Computed values

HISS predicts that a near-interface Ga dangling bond (3 × N back bonds) with OH added, Si3N4 on polar Al0.25Ga0.75N faces (0.6 Å into the Al0.25Ga0.75N from interface 1, the metal face, (0001), of Al0.25Ga0.75N against Si3N4) (remark: one site in one model; a metastable level in HSE06; the glass itself may hold the carrier; a lower structure may be missing; the passivant also bonds to other atoms; the carrier is trapped on other atoms nearby; its depth differs with its charge; the same calculation in HSE06 missed its lab check) has an ε(+1/0) − E_VBM, Al0.25Ga0.75N of 0.86 eV.
r2SCAN meta-GGA predicts that V_N near the interfaces of SiO2 on polar-terminated Al0.25Ga0.75N (5.9 Å into the Al0.25Ga0.75N from interface 2, the N face, (000-1), of Al0.25Ga0.75N against SiO2, at a site bonded to 2 Al + 2 Ga) (remark: one site in one model; the same calculation in HSE06 missed its lab check) has an ε(+1/0) − E_VBM, Al0.25Ga0.75N of 2.62 eV.